Simulation summary

Within r²SCAN+U, triclinic CuK₆Si₂O₈ (#2) is found to have an O 2p PDOS per atom integrated over occupied states of 5.2 and a barycentre of the filled part of the O 2p band referenced to the valence band edge Ev of -2.33 eV.
Within r2SCAN meta-GGA, tetragonal Sn₂GaTa₅ (#140) is found to have a Ta 5d PDOS per atom integrated over occupied states of 4.1, a centre of gravity of the occupied Ta 5d states with respect to the Fermi energy of -2.26 eV, a Ga 4s PDOS per atom integrated over occupied states of 1.0, a centre of gravity of the occupied Ga 4s states with respect to the Fermi energy of -7.62 eV, a Ga 4p PDOS per atom integrated over occupied states of 2.5 and a centre of gravity of the occupied Ga 4p states with respect to the Fermi energy of -3.66 eV.
monoclinic In₃Rh₄Zr₂ (#12) was studied in r2SCAN meta-GGA, where its In 5p PDOS per atom integrated over occupied states equals 2.2 and its centre of gravity of the occupied In 5p states with respect to the Fermi energy equals -3.55 eV.
orthorhombic ZnPt₂Zr (#59) was studied in r2SCAN meta-GGA, where its Zr 4d PDOS per atom integrated over occupied states equals 3.2, its centre of gravity of the occupied Zr 4d states with respect to the Fermi energy equals -3.28 eV, its Pt 5d PDOS per atom integrated over occupied states equals 9.0, its centre of gravity of the occupied Pt 5d states with respect to the Fermi energy equals -3.88 eV, its Zn 3d PDOS per atom integrated over occupied states equals 10 and its centre of gravity of the occupied Zn 3d states with respect to the Fermi energy equals -7.73 eV.
orthorhombic IrTm₃ (#62) was studied in r2SCAN meta-GGA, where its Tm 5d PDOS per atom integrated over occupied states equals 2.0, its centre of gravity of the occupied Tm 5d states with respect to the Fermi energy equals -2.01 eV, its Ir 5d PDOS per atom integrated over occupied states equals 8.1 and its centre of gravity of the occupied Ir 5d states with respect to the Fermi energy equals -3.04 eV.
Within r2SCAN meta-GGA, cubic SnCrV₆ (#200) is found to have a V 3d PDOS per atom integrated over occupied states of 4.0, a centre of gravity of the occupied V 3d states with respect to the Fermi energy of -1.56 eV, a Cr 3d PDOS per atom integrated over occupied states of 5.0, a centre of gravity of the occupied Cr 3d states with respect to the Fermi energy of -1.99 eV, a Sn 5s PDOS per atom integrated over occupied states of 1.3 and a centre of gravity of the occupied Sn 5s states with respect to the Fermi energy of -8.82 eV.
TiPtCuGa (F-43m) was studied in r2SCAN meta-GGA, where its Ga 4s PDOS per atom integrated over occupied states equals 1.2, its centre of gravity of the occupied Ga 4s states with respect to the Fermi energy equals -7.63 eV, its Ga 4p PDOS per atom integrated over occupied states equals 2.8 and its centre of gravity of the occupied Ga 4p states with respect to the Fermi energy equals -3.86 eV.
orthorhombic IrSrSi (#64) was studied in r2SCAN meta-GGA, where its Ir 5d PDOS per atom integrated over occupied states equals 8.4, its centre of gravity of the occupied Ir 5d states with respect to the Fermi energy equals -2.79 eV, its Si 3p PDOS per atom integrated over occupied states equals 3.2 and its centre of gravity of the occupied Si 3p states with respect to the Fermi energy equals -3.05 eV.
tetragonal Al₂Cu₂Ni₂TiHf (#115) was studied in r2SCAN meta-GGA, where its Hf 5d PDOS per atom integrated over occupied states equals 3.4, its centre of gravity of the occupied Hf 5d states with respect to the Fermi energy equals -2.86 eV, its Ti 3d PDOS per atom integrated over occupied states equals 3.0, its centre of gravity of the occupied Ti 3d states with respect to the Fermi energy equals -2.16 eV, its Ni 3d PDOS per atom integrated over occupied states equals 8.8 and its centre of gravity of the occupied Ni 3d states with respect to the Fermi energy equals -2.15 eV.
quadruple perovskite Mn₄Cu₃CaO₁₂ (#204) was studied in r²SCAN+U, where its Cu 3d PDOS per atom integrated over occupied states equals 9.2, its barycentre of the filled part of the Cu 3d band referenced to the valence band edge Ev equals -2.31 eV, its Mn 3d PDOS per atom integrated over occupied states equals 4.8, its barycentre of the filled part of the Mn 3d band referenced to the valence band edge Ev equals -4.86 eV, its O 2p PDOS per atom integrated over occupied states equals 5.0 and its barycentre of the filled part of the O 2p band referenced to the valence band edge Ev equals -3.91 eV.
Within r2SCAN meta-GGA, trigonal TiGdSbO₆ (#149) is found to have a Sb 5s PDOS per atom integrated over occupied states of 0.7, a barycentre of the filled part of the Sb 5s band referenced to the valence band edge Ev of -7.23 eV, a Sb 5p PDOS per atom integrated over occupied states of 1.0, a barycentre of the filled part of the Sb 5p band referenced to the valence band edge Ev of -4.22 eV, an O 2p PDOS per atom integrated over occupied states of 5.0 and a barycentre of the filled part of the O 2p band referenced to the valence band edge Ev of -1.91 eV.
monoclinic Mn₄YCa₃O₁₂ (#6) was studied in r²SCAN+U, where its Y 4d PDOS per atom integrated over occupied states equals 1.1, its centre of gravity of the occupied Y 4d states with respect to the Fermi energy equals -4.07 eV, its Mn 3d PDOS per atom integrated over occupied states equals 4.8, its centre of gravity of the occupied Mn 3d states with respect to the Fermi energy equals -4.82 eV, its O 2p PDOS per atom integrated over occupied states equals 5.1 and its centre of gravity of the occupied O 2p states with respect to the Fermi energy equals -3.59 eV.
Within r2SCAN meta-GGA, cubic Zn₆AuIrBa₂ (#225) is found to have a Zn 3d PDOS per atom integrated over occupied states of 10 and a centre of gravity of the occupied Zn 3d states with respect to the Fermi energy of -7.46 eV.
Within r2SCAN meta-GGA, orthorhombic RbBiS₄C₄N₄ (#18) is found to have a Rb 4p PDOS per atom integrated over occupied states of 6.0, a barycentre of the filled part of the Rb 4p band referenced to the valence band edge Ev of -9.37 eV, a Bi 6s PDOS per atom integrated over occupied states of 1.9, a barycentre of the filled part of the Bi 6s band referenced to the valence band edge Ev of -9.21 eV, a Bi 6p PDOS per atom integrated over occupied states of 1.6 and a barycentre of the filled part of the Bi 6p band referenced to the valence band edge Ev of -4.53 eV.
monoclinic FeSe₂O₆ (#14) was studied in r²SCAN+U, where its Fe 3d PDOS per atom integrated over occupied states equals 5.6, its barycentre of the filled part of the Fe 3d band referenced to the valence band edge Ev equals -6.04 eV, its Se 4p PDOS per atom integrated over occupied states equals 2.0, its barycentre of the filled part of the Se 4p band referenced to the valence band edge Ev equals -5.01 eV, its O 2p PDOS per atom integrated over occupied states equals 4.9 and its barycentre of the filled part of the O 2p band referenced to the valence band edge Ev equals -3.05 eV.
Within r²SCAN+rVV10, C2H5N11O2 (P-1) is found to have a C 2p PDOS per atom integrated over occupied states of 2.1, a barycentre of the filled part of the C 2p band referenced to the valence band edge Ev of -6.14 eV, a H 1s PDOS per atom integrated over occupied states of 0.5, a barycentre of the filled part of the H 1s band referenced to the valence band edge Ev of -8.09 eV, an O 2p PDOS per atom integrated over occupied states of 4.3 and a barycentre of the filled part of the O 2p band referenced to the valence band edge Ev of -3.74 eV.
Within r2SCAN meta-GGA, orthorhombic MnW₅V₆ (#71) is found to have a V 3d PDOS per atom integrated over occupied states of 3.9, a centre of gravity of the occupied V 3d states with respect to the Fermi energy of -1.70 eV, a W 5d PDOS per atom integrated over occupied states of 5.1, a centre of gravity of the occupied W 5d states with respect to the Fermi energy of -2.26 eV, a Mn 3d PDOS per atom integrated over occupied states of 5.7 and a centre of gravity of the occupied Mn 3d states with respect to the Fermi energy of -2.28 eV.
monoclinic La₄Sb₂N₂S (#12) was studied in r²SCAN+rVV10, where its Sb 5p PDOS per atom integrated over occupied states equals 3.6, its centre of gravity of the occupied Sb 5p states with respect to the Fermi energy equals -2.14 eV, its N 2p PDOS per atom integrated over occupied states equals 3.8, its centre of gravity of the occupied N 2p states with respect to the Fermi energy equals -2.37 eV, its S 3p PDOS per atom integrated over occupied states equals 4.5 and its centre of gravity of the occupied S 3p states with respect to the Fermi energy equals -3.94 eV.
triclinic MnAg₂KCl₆ (#1) was studied in r²SCAN+U+rVV10, where its K 3p PDOS per atom integrated over occupied states equals 6.0, its centre of gravity of the occupied K 3p states with respect to the Fermi energy equals -12.39 eV, its Ag 4d PDOS per atom integrated over occupied states equals 9.7, its centre of gravity of the occupied Ag 4d states with respect to the Fermi energy equals -2.84 eV, its Mn 3d PDOS per atom integrated over occupied states equals 5.2 and its centre of gravity of the occupied Mn 3d states with respect to the Fermi energy equals -3.31 eV.
Within r2SCAN meta-GGA, BaCa2LaPt (P4/mmm) is found to have a Ba 5p PDOS per atom integrated over occupied states of 6.0, a centre of gravity of the occupied Ba 5p states with respect to the Fermi energy of -14.56 eV, a La 5d PDOS per atom integrated over occupied states of 2.6, a centre of gravity of the occupied La 5d states with respect to the Fermi energy of -1.54 eV, a La 4f PDOS per atom integrated over occupied states of 0.2 and a centre of gravity of the occupied La 4f states with respect to the Fermi energy of -2.31 eV.
Within r²SCAN+rVV10, orthorhombic HgNO₃I (#62) is found to have a Hg 5d PDOS per atom integrated over occupied states of 10, a barycentre of the filled part of the Hg 5d band referenced to the valence band edge Ev of -5.41 eV, a N 2p PDOS per atom integrated over occupied states of 1.8, a barycentre of the filled part of the N 2p band referenced to the valence band edge Ev of -7.70 eV, an I 5p PDOS per atom integrated over occupied states of 5.2 and a barycentre of the filled part of the I 5p band referenced to the valence band edge Ev of -1.52 eV.
Within r2SCAN meta-GGA, monoclinic Al₉Fe₃La₂ (#15) is found to have an Al 3p PDOS per atom integrated over occupied states of 2.2 and a centre of gravity of the occupied Al 3p states with respect to the Fermi energy of -3.26 eV.
Within r²SCAN+rVV10, monoclinic YLa₂Ba₃Te₆ (#12) is found to have a Te 5s PDOS per atom integrated over occupied states of 1.7, a centre of gravity of the occupied Te 5s states with respect to the Fermi energy of -12.02 eV, a Te 5p PDOS per atom integrated over occupied states of 4.9 and a centre of gravity of the occupied Te 5p states with respect to the Fermi energy of -3.75 eV.
Within r2SCAN meta-GGA, orthorhombic Al₅Ir₃La (#62) is found to have a La 5d PDOS per atom integrated over occupied states of 2.2, a centre of gravity of the occupied La 5d states with respect to the Fermi energy of -2.48 eV, a La 4f PDOS per atom integrated over occupied states of 0.2, a centre of gravity of the occupied La 4f states with respect to the Fermi energy of -1.71 eV, an Ir 5d PDOS per atom integrated over occupied states of 8.2 and a centre of gravity of the occupied Ir 5d states with respect to the Fermi energy of -2.88 eV.